First-principles data

Calculations on Sn4S4SeTe3 in No. 156 ((0001)-plane biaxial strain: -1%) with r²SCAN-L yield a density of states within about 0.4 eV of the Fermi level of 0.276 states/eV per atom. Calculations on CuMn2O4 in Fd-3m (spins tetrahedral) with LDA yield a density of states within about 0.4 eV of the Fermi level of 0.646 states/eV per atom, a largest spin moment on one atom of 2.224 μB and an energy relative to the parallel start of 97.43 meV per Mn atom. With mBEEF, we obtain for LiCuHgSiS4 in No. 82 an electron effective mass of 0.27 electron masses. With r2SCAN, we obtain for the magnesium aluminum phosphide MgAl2P2 in No. 194 a bulk modulus of 78 GPa. With rVV10, we obtain for tungsten disulfide (WS2) in No. 166 a bulk modulus of 51 GPa. Measurements on WS2 (P63/mmc) find a bulk modulus of 61 GPa. With r2SCAN, we obtain for CaB2Se4 in Cccm a shear modulus (Hill average) of 28.79 GPa, a Young's modulus (Hill average) of 71.14 GPa, a Poisson's ratio (Hill average) of 0.235, a longitudinal speed of sound in a polycrystal of 4.432 km/s and a transverse speed of sound in a polycrystal of 2.607 km/s. With MACE-MPA-0 (machine-learned potential), we obtain for scandium(III) telluride (Sc2Te3) in No. 167 a bulk modulus of 45 GPa. Calculations on intermetallic Ta3NbW2Ag2 in No. 25 (pressurized to 12 GPa) with HSE06 yield a volume of 16.4 Å³ per atom.